First-principles data

perovskite-type CaTiO3, (001) film at 0% biaxial strain, space group Pnma by DFT-PBEsol (remark: not checked against measurements) => strain energy E_strain relative to the zero-stress cell 0.0 meV per formula unit, in-plane stress (σxx + σyy)/2 (tensile positive) 0.2 GPa
amorphous In-Ga-Zn oxide (In:Ga:Zn = 5:1:3), O atom (bonded to 2 In and 1 Zn; 3.80 Å from the defect) at an O vacancy holding two H (charge 0; as two H on metals; the missing O was bonded to 3 In and 1 Zn; nearest metals In at 1.9 Å, In at 2.5 Å, In at 2.5 Å, Zn at 2.6 Å and In at 3.6 Å) by HSE06 on r²SCAN geometries (remark: such values missed their lab check; a learned potential made the glass) => electric quadrupole coupling constant C_Q of the O-17 nucleus 5.50 MHz
a-Si3N4 slab carrying 4.3 F and 4.3 NH per nm² of surface, etch step (*N)SiF3 + HF(g) → *NH + SiF4(g) (HF breaking the last Si-N back bond; once the site has reacted with 2 HF), at the Si that starts bonded to F at 1.57, F at 1.58, F at 1.58 and N at 1.67 Å, whose 1.67 Å bond breaks, 1.16 nm² cell by HSE06-D3(BJ)//r²SCAN+rVV10 (remark: not checked against measurements; its edge-sharing tetrahedra may be unusually reactive; one patch of a glass that a learned potential made; one site of one small amorphous model; the surface is metastable, as it has a lower form) => energy of reaction for infinitely separated reactants and products -0.30 eV, reaction energy ΔEr (free reactants to adsorbed products, desorption excluded) -0.64 eV, energy required to desorb the volatile reaction product 0.34 eV
the reaction AlH3F* → AlH3* + F* on W(110) by harmonic transition-state theory on optB88-vdW//rev-vdW-DF2 (remark: the same calculation in rev-vdW-DF2 missed its lab check on barriers) => decadic logarithm of the forward rate coefficient in s⁻¹ at 200 °C 1.7, decadic logarithm of the forward rate coefficient in s⁻¹ at 300 °C 3.6, decadic logarithm of the forward rate coefficient in s⁻¹ at 400 °C 5.0, 300 °C reverse rate constant per site at unit coverages, log10(k/s⁻¹) 11.3
initially clean monoclinic ZrO2(-111) with 6.8 HF per nm² adsorbed, 1.33 nm² cell by r²SCAN+rVV10 (remark: a rebuilt layer, which a real surface needn't reach; from a provisional projection) => mean H-O ICOHP for added hydrogen bonded to 1 O -9.13 eV, ICOBI-derived mean bond order of H–O bonds formed by added H having 1 O in the first coordination shell 0.75
H atom transfer from adsorbed CH3C(CH)NCH to the Si-terminated CoSi2(111) surface, leaving CH2C(CH)NCH* by rev-vdW-DF2 => C-H separation at the saddle point for the dissociating bond 1.58 Å, magnitude of the imaginary frequency at the transition state in the rigid-slab approximation 843 1/cm, transition-state net Bader charge of the adsorbate -2.12 e, zero-point energy correction to the forward activation energy -0.18 eV
polar o-Hf0.5Zr0.5O2 with 3.12% of the cations replaced by Ca and 1.56% of the O sites left vacant as compensation, (001) film at -3% biaxial strain, one quasi-random Zr16Hf15CaO63 cell, lowest unconstrained path found for polarization reversal in 32 formula units by r²SCAN+rVV10 => transition-state volume per cation 32.56 Å^3, theoretical energy gap (at the transition state) 4.17 eV
rearranged bare monoclinic HfO2(001) after replacement of 5.7 O/nm² with 2 Br each, reaction O(surface) + Br2(g) → 2 Br(surface) + 1/2 O2(g), 1.05 nm² cell by r²SCAN+rVV10 (remark: not checked against measurements; a rebuilt layer, which a real surface needn't reach) => mean energy change of the reaction on going from zero to this coverage 0.18 eV
decomposition of surface-bound CCCHCCHO to surface-bound CCCHCCO and hydrogen adatom on Cu(111) by rev-vdW-DF2 => C-H separation at the saddle point for the dissociating bond 1.71 Å, magnitude of the imaginary frequency at the transition state in the rigid-slab approximation 682 1/cm, transition-state net Bader charge of the adsorbate -1.14 e, zero-point energy correction to the forward activation energy -0.19 eV
free-standing pristine monolayer 1H-WSe2, at 6% biaxial tension by HSE06+rVV10 on r²SCAN+rVV10 geometries => HOMO energy relative to the vacuum level -5.57 eV, LUMO energy relative to the vacuum level -4.47 eV
missing O atom near the interface of amorphous SiO2 with amorphous InGaZnO4, 3.1 Å into the amorphous InGaZnO4 from interface 2, total charge +2, reaction: H in the O vacancy + H on a nearby anion → the vacancy + H2 by HISS + transition-state theory with a kT/h prefactor (remark: one path at one site in one model; the H2 is bound to the site; the reactants have a lower arrangement; not checked against measurements) => order of magnitude, log10(k/s⁻¹), of the forward rate with zero-point vibrational energy correction at 125 °C -1.0, order of magnitude, log10(k/s⁻¹), of the forward rate with zero-point vibrational energy correction at 400 °C 4.9
rutile SnO2 (P42/mnm), W on Sn's site, charge +2, no free-carrier scattering, 1e20 defects/cm³, averaged over directions by r²SCAN + T-matrix and Boltzmann transport (remark: this method missed its lab check on dopants that give free carriers; the defect's scattering is probably a little low; the change in the bonds probably reaches beyond the atoms calculated) => phonon thermal conductivity at 300 K with defect-induced force-constant changes but no mass difference 35.5 W/m·K
the reaction MoCl3* → MoCl2* + Cl* on Si-terminated hexagonal MoSi2(10-11) by RPBE//rev-vdW-DF2 (remark: the surface itself rearranges; no saddle, as the path falls straight to the products) => E_max(proposed path) − E(adsorbed reactant) 0.01 eV
SiHCl3* on Si-terminated Mo3Si(110) by detailed balance with unit sticking on r²SCAN+rVV10//rev-vdW-DF2 (remark: the same calculation in rev-vdW-DF2 missed its lab check on binding energies) => log10 of the rate constant for desorption in s⁻¹ at 200 °C 10.9, log10 of the rate constant for desorption in s⁻¹ at 300 °C 11.7, log10 of the rate constant for desorption in s⁻¹ at 400 °C 12.2
aqueous cleavage of the Si-H bond of Si(OSiH3)3-H (a cluster model of silicon's native oxide) by HF2⁻ with NH4⁺, 3 further explicit waters, etchant at 1 mol/L, its parts already together, associative path by ωB97M-V/C-PCM//B3LYP-D4 (remark: this method missed its lab check) => Gibbs energy of activation at 25 °C taken as the largest increase from the reactants or any preceding minimum 84.6 kJ mol⁻¹, log₁₀(k_TST/s⁻¹) per bond (25 °C, [preassociated etchant] = 1 M) -2.0
low-density amorphous InGaZnO4 (4.75 g/cm³), O atom (bonded to 2 In, 1 Ga and 1 Zn at 1.88 to 2.36 Å), defect-free, quenched sample 1 by DFT-r2SCAN (remark: such values missed their lab check; a learned potential made the glass) => electric quadrupole coupling constant C_Q of the O-17 nucleus 4.17 MHz, EFG asymmetry parameter η 0.04
bixbyite In2O3, N_O center, charge 0, spin 1/2, about C1 symmetry, nucleus: In with 5 O at 2.17 to 2.21 Å and 1 N at 2.19 Å, 2.19 Å from the atom with the most spin by DFT-HSE06 (remark: the isotropic part lacks core polarization) => indium-115 isotropic HFC constant -164 MHz, anisotropic ¹¹⁵In hyperfine interaction constant b (A∥ = a + 2b) -2.44 MHz
aqueous wet-etch step in which water breaks the Si-F bond of the post-halogen-etch silicon model cluster Si(SiH3)3-F, 3 further explicit waters, in pure water, associative path by ωB97M-V/SMD//B3LYP-D4 (remark: this method missed its lab check; in ωB97M-V/SMD it lies below a neighboring minimum, so is no barrier from that side) => G_rel of the 1st TS (Si–O formation with 2-fold H transfer, 25 °C, separated reactants as reference) 71.8 kJ mol⁻¹
clean AlN(0001)-2×2 with Al adatoms, reaction NH3(g) → NH2* + H* (dissociative adsorption; NH2 goes to the Al rest atom and H to the Al adatom) at an adatom and the nearest rest atom (bare Al and bare Al), 1.00 nm² cell by rev-vdW-DF2//r²SCAN+rVV10 (remark: r2SCAN+rVV10 missed its lab check on barriers) => Ea (from the adsorbed state) 0.85 eV, transition-state energy relative to the separated reactants -1.09 eV, backward energy barrier 0.87 eV
gaseous TaFCl3⁻, singlet, anion of: trichlorofluorotantalum by ωB97X-D3(BJ) => interatomic distance d(Ta-F) 1.895 Å, Ta–Cl distance (center to ligand) 2.363 Å, narrowest Cl–Ta–Cl angle 91 deg, ∠(Cl–Ta–Cl)_max 178 deg, minimum bond angle θ(Cl–Ta–F) 89 deg, max. bond angle Cl-Ta-F 179 deg
monoclinic ZrO2(010) sandwiched between TiN(001) electrodes with an excess of 5.5 O atoms/nm², Ti atom (bonded to 3 O at 1.88 to 2.54 Å and 4 N at 1.97 to 2.38 Å; 2.4 Å from the defect's centre; in the electrode's outer plane) at an N vacancy (in the electrode's outer plane) in a stack by LAK ΔSCF on r²SCAN geometries (remark: atoms' shifts narrowly missed their lab check; one small model of the interface; includes a wider rearrangement of the stack; atoms move off their sites) => Ti 2p3/2 CEBE (zero at EF, scale calibrated to one measured line) 456.04 eV, shift in the titanium 2p binding energy from its average in the interior of the electrode in the structure without the defect 1.12 eV
rhombohedral YOF, Si_F center by DD-RSH-CAM (remark: a charge may not be stable; the host's gap may be too wide) => E(−/2−) - E_VBM 6.65 eV, E_CBM - E(−/2−) 1.88 eV, E(2−/3−) - E_VBM 6.84 eV, E_CBM - E(2−/3−) 1.69 eV
Al (Fm-3m, no. 225), Cu–Cu solute pair (both atoms on Al lattice sites), 108-site supercell, 4.01 Å apart, on lattice sites 3.99 Å apart, sharing 4 host neighbours by PBEsol on rescaled r²SCAN geometries (remark: the same calculation in r2SCAN missed its lab check on indium's pairs in Cu and Ag; takes r2SCAN's k-mesh correction, which is too large for this functional; may not be converged with the k-mesh) => E_bind (> 0 attractive, < 0 repulsive) 0.033 eV
Al silicate Al-O bond cleavage by H3PO4 (Al(OH)2(H2O)-OSi(OH)3 cluster, water as solvent), 3 further explicit waters, etchant at 1 mol/L, a path on which the metal first binds the new group by LC-ωPBE-D3(BJ)/SMD//B3LYP-D4 (remark: this method missed its lab check; includes the metal's uptake of water; the metal may hold too few waters; forms with a further bridge, which can be much lower, were left out) => G(INT3) − G(separated reactants) at 25 °C with the bond intact and a new non-water group bound to the metal -16.1 kJ mol⁻¹, Gibbs free energy of the fourth transition state (Al-O bond cleavage) relative to the separated reactants at 25 °C -6.3 kJ mol⁻¹, free energy of the product complex with respect to the isolated reactants at 25 °C -27.0 kJ mol⁻¹
gas-phase dissociative ionization e⁻ + AlF3(NHMe2) → AlF3 + HNMe2⁺ + 2 e⁻ by B2GP-PLYP-D3(BJ)//ωB97X-D3(BJ) (remark: not checked against measurements) => thermochemical threshold at 0 K 10.12 eV
a-InGaZnO (In:Ga:Zn = 2:1:3), O atom (bonded to 1 In, 1 Ga and 2 Zn; 2.56 Å from the defect) at interstitial H (charge -1; as H on metal; nearest metals Ga at 1.6 Å, Ga at 2.0 Å, Zn at 2.6 Å, Zn at 3.1 Å and In at 3.3 Å) by LAK on r²SCAN geometries (remark: such values missed their lab check; a learned potential made the glass; usually not the lowest form at this charge) => electric quadrupole coupling constant C_Q of the O-17 nucleus -2.99 MHz
polar orthorhombic (Pca21) ZrO2 with Y on 6.25% of the cation sites and Ta on 6.25% of the cation sites, clamped to the polar phase's (001) plane at -2% biaxial strain, in its own lowest orientation, one quasi-random Zr28Y2Ta2O64 cell by DFT (LDA) (remark: not checked against measurements) => energy relative to the polar orthorhombic Pca2_1 film -24.0 meV per formula unit
Al3Sc (Pm-3m, no. 221), Hf_Al center by RPBE on r²SCAN geometries (remark: not checked against measurements) => defect formation energy of dissolved Hf, chemical potentials fixed by bulk Hf and bulk Al 1.09 eV
gas-phase dissociative ionization e⁻ + SnH3(OSiMe3) → SnH2(OSiMe3)⁺ (rearranged) + H + 2 e⁻ by PBE0-D3(BJ)//ωB97X-D3(BJ) (remark: not checked against measurements) => thermochemical threshold at 0 K 9.44 eV
clean β-Ga2O3(010) with an adsorbed H atom, coverage 0.73 per nm² by rev-vdW-DF2//r²SCAN+rVV10 (remark: not checked against measurements; a self-trapped state could be lower; the gap nearly closes, so it's sensitive to the cell and method; the surface is metastable, as it has a lower form) => adsorption energy E_ads (negative = exothermic) -2.89 eV, E_ads (vs. ½ H2) -0.46 eV
VSi2 (P6222, no. 180), H hopping between interstitial positions, no tunneling, in the fastest direction, along [001], under 1 bar of H2, as if the solution stayed dilute and no compound formed by RPBE + harmonic transition-state theory on rescaled r²SCAN geometries and vibrations (remark: not checked against measurements) => log10 P (permeability in atoms/m/s, T = 100 °C) -0.4, log10 P (permeability in atoms/m/s, T = 400 °C) 8.2, log10 P (permeability in atoms/m/s, T = 800 °C) 12.2
H-adsorbed diamond(100) (θ = 19.8 H/nm², clean starting surface: 2×1, symmetric dimers), removal of one surface atom as CH2(g), 1.01 nm² cell by rev-vdW-DF2//r²SCAN+rVV10 (remark: not checked against measurements; a rebuilt layer, which a real surface needn't reach; an upper bound; r2SCAN+rVV10's magnetism here may be an artefact) => removal energy of the most easily removed site found, with surface species providing any ligands 5.98 eV